First-principles data

[DFT (r2SCAN)] DyMgAg in P-62m: permittivity at 633 nm (ε1) = -11, permittivity at 633 nm (ε2) = 16
[DFT (r2SCAN)] Be3(AsO4)2·2H2O in C2/c: electron mass (at 25° from [101]) = 0.53 m_e, electron mass (along b) = 0.57 m_e, electron mass (at 2° from [10−1]) = 0.60 m_e
[DFT (r2SCAN)] PtNi3La2Ge4 in P-4m2: nearest neighbours (Ni–Ge) = 2.41 Å, nearest neighbours (Pt–Ge) = 2.52 Å, nearest neighbours (La–Ge) = 3.19 Å
[DFT (r2SCAN)] Mg2Ge2As3P in C2: elastic constant (C44) = 37.7 GPa, elastic constant (C55) = 26.1 GPa, elastic constant (C66) = 42.4 GPa, elastic constant (C15) = -16.4 GPa, elastic constant (C25) = 2.6 GPa, elastic constant (C35) = 8.1 GPa
[DFT (r2SCAN)] AgNiMg4 in P4/mmm: wavelength (dip in reflectance) = 720 nm, reflectance (dip in reflectance) = 59 %
[DFT (r2SCAN)] AlPtNiMg in F-43m: volume = 14 Å³ per atom
[DFT (r2SCAN)] CaScIn in Pnma: plasma frequency = 0.24 eV, rms Fermi velocity = 2.14 ×10⁵ m/s, lowest plasma frequency = 0.16 eV, highest plasma frequency = 0.28 eV
[DFT (r2SCAN)] Al8Fe4Gd in I4/mmm: states at the Fermi level = 0.46 per eV per atom